PBE+D3(BJ) predicts that a neutral Mo vacancy in Mo1 O2 S2 W1 (P-6m2, No. 187) (24 atoms per supercell) (remark: doubtful: the average over energy may be far from the value at the Fermi level itself, and can even change the other way) has a near-Fermi-level density of states (DOS, window half-width ≈ 0.4 eV) of 0.120 states/eV per atom.

r2SCAN gives VW3Ge2Si6 (C2/m) a near-Fermi-level density of states (DOS, window half-width ≈ 0.4 eV) of 0.240 states/eV per atom.

PBE gives Au substituting for Bi in Bi1 Mg1 (P-6m2, No. 187) ((0001)-oriented, in-plane biaxial strain of +1%, 1 of 18 sites doped) a near-Fermi-level density of states (DOS, window half-width ≈ 0.4 eV) of 0.498 states/eV per atom.

PBE predicts that Co substituting for Ni in MoNiSi (F-43m) (12.5% Co) has a near-Fermi-level density of states (DOS, window half-width ≈ 0.4 eV) of 1.037 states/eV per atom, a spin polarization P close to the Fermi level of 22.49 %, a total magnetic moment per cell of 11.59 μ_B and a largest local magnetic moment (spin contribution) of 1.086 μ_B.

PBEsol predicts that Pd (Fm-3m) (remark: doubtful) has a near-Fermi-level density of states (DOS, window half-width ≈ 0.4 eV) of 1.619 states/eV per atom.

PBE predicts that a neutral Te vacancy (site 2 of 3) in monoclinic NbTe2 (C2/m, No. 12) (27 atoms per supercell) has a near-Fermi-level density of states (DOS, window half-width ≈ 0.4 eV) of 0.463 states/eV per atom.

PBE predicts that Hg (P6/mmm, No. 191) has a near-Fermi-level density of states (DOS, window half-width ≈ 0.4 eV) of 0.170 states/eV per atom.

r2SCAN+rVV10 predicts that Au substituting for Ni in Mg1 Ni1 (Pm-3m, No. 221) (substitution level 1/16) has a near-Fermi-level density of states (DOS, window half-width ≈ 0.4 eV) of 0.468 states/eV per atom.

PBEsol gives neutral interstitial H in Co2 Hf1 Si2 (I4/mmm, No. 139) (25 atoms per supercell) a near-Fermi-level density of states (DOS, window half-width ≈ 0.4 eV) of 0.532 states/eV per atom.

PBE gives Ge1 Ni3 Ru1 Si1 (Pmn2_1, No. 31) (remark: doubtful) a near-Fermi-level density of states (DOS, window half-width ≈ 0.4 eV) of 0.586 states/eV per atom.

WC gives TiNbGe4 (F222) a near-Fermi-level density of states (DOS, window half-width ≈ 0.4 eV) of 0.357 states/eV per atom.

r2SCAN gives Th2Ga (I4/mcm) a near-Fermi-level density of states (DOS, window half-width ≈ 0.4 eV) of 0.983 states/eV per atom.

PBE gives Nb substituting for V in Ti2TaVSi4 (Pmm2) (1 in 4) a near-Fermi-level density of states (DOS, window half-width ≈ 0.4 eV) of 0.568 states/eV per atom.

PBE predicts that Fe2Co3Al (P4/mmm) has a near-Fermi-level density of states (DOS, window half-width ≈ 0.4 eV) of 0.514 states/eV per atom, a spin polarization P close to the Fermi level of -28.82 % and a largest local magnetic moment (spin contribution) of 2.797 μ_B.

PBE+D3(BJ) predicts that As substituting for Zn in Li3Zn (Fm-3m) (1 in 8) has a near-Fermi-level density of states (DOS, window half-width ≈ 0.4 eV) of 0.380 states/eV per atom.

r2SCAN gives C1 N1 Nb1 Ta1 (Pmm2, No. 25) a near-Fermi-level density of states (DOS, window half-width ≈ 0.4 eV) of 0.512 states/eV per atom.

LDA gives Zr2AlN (P63/mmc) a near-Fermi-level density of states (DOS, window half-width ≈ 0.4 eV) of 0.380 states/eV per atom.

PW91 predicts that YTaW4 (F-43m) has a near-Fermi-level density of states (DOS, window half-width ≈ 0.4 eV) of 0.474 states/eV per atom.

PBEsol predicts that a neutral Ta vacancy in Si1 Ta2 (I4/mcm, No. 140) (24 atoms per supercell) has a near-Fermi-level density of states (DOS, window half-width ≈ 0.4 eV) of 0.582 states/eV per atom.

PW91 predicts that As substituting for S in Cd2 S1 Se1 (R-3m, No. 166) (12.5% As-doped) (remark: doubtful: the average over energy may be far from the value at the Fermi level itself, and can even change the other way) has a near-Fermi-level density of states (DOS, window half-width ≈ 0.4 eV) of 0.183 states/eV per atom.

LDA gives Nb4 S3 Se2 Te3 (Pm, No. 6) a near-Fermi-level density of states (DOS, window half-width ≈ 0.4 eV) of 0.703 states/eV per atom.

PBEsol predicts that MgCdCu2O4 (Pm) has a near-Fermi-level density of states (DOS, window half-width ≈ 0.4 eV) of 0.575 states/eV per atom, a spin polarization P close to the Fermi level of -25.76 % and a largest local magnetic moment (spin contribution) of 0.362 μ_B.

r2SCAN predicts that a neutral N self-interstitial in N3 Nb2 Ta1 (P-6m2, No. 187) (24 atoms per supercell) (remark: doubtful) has a near-Fermi-level density of states (DOS, window half-width ≈ 0.4 eV) of 0.194 states/eV per atom.

PBE gives La1 Pt5 (P6/mmm, No. 191) a near-Fermi-level density of states (DOS, window half-width ≈ 0.4 eV) of 0.700 states/eV per atom.

r2SCAN predicts that Ga substituting for Si in Co2 Cr1 Si1 (Fm-3m, No. 225) (substitution level 1/8) has a near-Fermi-level density of states (DOS, window half-width ≈ 0.4 eV) of 0.456 states/eV per atom, a total magnetic moment per cell of 31 μ_B and a largest local magnetic moment (spin contribution) of 2.044 μ_B.

rev-vdW-DF2 predicts that C3 Mo2 N3 Nb1 Ta2 W1 (Cm, No. 8) has a near-Fermi-level density of states (DOS, window half-width ≈ 0.4 eV) of 0.275 states/eV per atom and a formation energy referenced to the P31m phases of Ta2WNb3C3N3 and Ta2WMo3C3N3 of -17.24 meV atom⁻¹.

RPBE predicts that a Ni substitutional in W (Im-3m, No. 229) (substitution level 1/32) has a near-Fermi-level density of states (DOS, window half-width ≈ 0.4 eV) of 0.531 states/eV per atom.

PBE predicts that Si3 Sr5 (Fmmm, No. 69) has a near-Fermi-level density of states (DOS, window half-width ≈ 0.4 eV) of 0.484 states/eV per atom.

PBEsol gives Se substituting for B in AlB2-type HfB2 (P6/mmm) (1 in 16) a near-Fermi-level density of states (DOS, window half-width ≈ 0.4 eV) of 0.234 states/eV per atom.

PBEsol gives vanadium substituting for Hf (next to 1 C and 2 N) in C1 Hf4 N1 (Cmmm, No. 65) (25% V-doped) a near-Fermi-level density of states (DOS, window half-width ≈ 0.4 eV) of 0.556 states/eV per atom.

PBE+D3(BJ) gives Sb substituting for Se (site 3 of 4) in TiSn3Se8 (C2/m) (12.5% Sb) a near-Fermi-level density of states (DOS, window half-width ≈ 0.4 eV) of 0.306 states/eV per atom.

PBE predicts that Bi substituting for Sn (6-fold site) in Pt2Sn3 (P63/mmc) (5.56% Bi) has a near-Fermi-level density of states (DOS, window half-width ≈ 0.4 eV) of 0.359 states/eV per atom.